| formula | symmetry | system | theory | remark | largest local magnetic moment (spin contribution) [μB] |
|---|---|---|---|---|---|
| Ir2 Nb1 Ni1 Ti2 | Pmma | - | DFT (PBE) | - | 0.000 |
| Sr2SiMnO6 | P-3m1 | - | DFT (PBE) | not the ground state | 2.790 |
| Co1 F4 Ni1 | Cmmm | +3.6% isotropic strain within the (001) plane | mBJ | - | 2.857 |
| RbNiVF6 | Imma | - | r2SCAN meta-GGA | - | 1.840 |
| cobalt(II) chromite | F-43m | -2.25% isotropic strain within the (111) plane | SCAN | - | 2.859 |
| Ca6 Fe1 O12 V3 | R32 | - | r2SCAN meta-GGA | - | 3.620 |
| VTe2 | - | sheet | DFT (PBE) | - | 0.928 |
| FeIr | R-3m | - | DFT (PBE) | - | 2.483 |
| Cr1 O6 S2 | P21/c | - | r2SCAN meta-GGA | - | 2.760 |
| Al1 La2 O6 V1 | P4/mmm | - | RPBE | doubtful | 1.542 |
| Ce1 O6 Pb2 Ta1 | R3 | - | DFT (PBE) | doubtful | 0.862 |
| Mg4 N4 Os1 | P-43m | - | DFT (PBE) | doubtful | 1.122 |